Calculated properties

Within r²SCAN+rVV10, pentakis(dimethylamido)tantalum adsorbed on a full inhibitor layer of bis(dimethylamino)dimethylsilane (bound by SiMe2(NMe2)2 → SiC4H12N* + C2H6N*; 1.3 per nm²), less one molecule per cell, on bare W(110) surface (lateral cell area: 1.48 nm²) (remark: not checked against measurements) is found to have a molecular adsorption energy (negative if bound) of -1.23 eV.
Within rev-vdW-DF2//r²SCAN+rVV10, bis(ethylcyclopentadienyl)ruthenium adsorbed on a full inhibitor layer of (dimethylamino)trimethylsilane (bound by SiMe3(NMe2) → SiC5H14N* + ½ H2; 2.0 per nm²), less one molecule per cell, on bare Mo(110) surface (lateral cell area: 1.54 nm²) (remark: not checked against measurements) is found to have a molecular adsorption energy (negative if bound) of -2.48 eV.
Within ωB97M-V//r²SCAN+rVV10, H2O adsorbed on a full inhibitor layer of butylphosphonic acid (bound by BuPO3H2 + OH* → PC4H10O3* + H2O; 3.3 per nm²) on a-HfO$_2$ with a surface OH coverage of 6.7 per nm² (lateral cell area: 1.19 nm²) (remark: r2SCAN+rVV10 missed its lab check on layers' densities and losses; includes a rearrangement of the surface; one patch of a glass that a learned potential made) is found to have a molecular adsorption energy (negative if bound) of -0.82 eV.
Within optB88-vdW//r²SCAN+rVV10, (tert-butyl)(dimethylamino)dimethylsilane adsorbed on bare Ru(0001) surface (lateral cell area: 1.01 nm²) (remark: not checked against measurements) is found to have a molecular adsorption energy (negative if bound) of -1.03 eV.
Within ωB97M-V//r²SCAN+rVV10, butylsilane adsorbed on a-SiO$_2$ with a surface OH coverage of 4.1 per nm² (lateral cell area: 1.45 nm²) (remark: not checked against measurements; one patch of a glass that a learned potential made; the slab has a lower form) is found to have a molecular adsorption energy (negative if bound) of -0.77 eV.
MoO2Cl2 adsorbed on a full inhibitor layer of 2,2,6,6-tetramethyl-3,5-heptanedione (enol) (bound by Hthd + NH2* → C11H19O2* + NH3; 1.7 per nm²), less one molecule per cell, on amorphous Si3N4 with 4.3 NH2 and 4.3 NH per nm² (1.16 nm² cell) was studied in HSE06-D3(BJ)//r²SCAN+rVV10 (remark: not checked against measurements; one patch of a glass that a learned potential made; the reference layer relaxed to a lower form; the slab has a lower form), where its molecular adsorption energy (negative if bound) equals -1.33 eV.
Within rev-vdW-DF2//r²SCAN+rVV10, MoCl5 adsorbed on a full inhibitor layer of butanoic acid (bound by nPrCOOH + OH* → C4H7O2* + H2O; 4.5 per nm²) on a-Al$_2$O$_3$ with a surface OH coverage of 7.2 per nm² (lateral cell area: 1.11 nm²) (remark: not checked against measurements; one patch of a glass that a learned potential made; the slab has a lower form) is found to have a molecular adsorption energy (negative if bound) of -0.52 eV.
H2 adsorbed on Ru(dmbd)(CO)$_2$* on a-TiO$_2$ (4.1 OH per nm²), formed via Ru(dmbd)(CO)$_3$ → Ru(dmbd)(CO)$_2$* + CO (lateral cell area: 1.46 nm²) was studied in rev-vdW-DF2//r²SCAN+rVV10 (remark: not checked against measurements; one patch of a glass that a learned potential made), where its molecular adsorption energy (negative if bound) equals -0.19 eV.
MoO2Cl2 adsorbed on a full inhibitor layer of acetylacetone (enol) (bound by Hacac + OH* → C5H7O2* + H2O; 3.0 per nm²), less one molecule per cell, on hydroxylated monoclinic ZrO2(-111), with 4.5 bridging OH per nm² (1.33 nm² cell) was studied in r²SCAN+rVV10 (remark: not checked against measurements; the reference layer relaxed to a lower form), where its molecular adsorption energy (negative if bound) equals -1.39 eV.
Within RPBE//r²SCAN+rVV10, MoO2Cl2 adsorbed on TiN(111) capped with a complete NH layer in place of the next N layer (lateral cell area: 0.93 nm²) (remark: not checked against measurements; crowded by its periodic images; the adsorbed molecule is an ion) is found to have a molecular adsorption energy (negative if bound) of -0.29 eV.